With HSE06, we obtain for Ca₄As₂S(1 0 1) [I4̄2d] (outermost layer a half-occupied layer of As, subsurface CaS, from the bulk band edges) an E_vac − E_VBM of 4.24 eV.